Calculated properties

Calculations on Magnéli phase O9V5 (+0.8% isotropic strain within the (001) plane) with DFT (PBEsol) yield a magnetic moment of 0.50 μB/atom.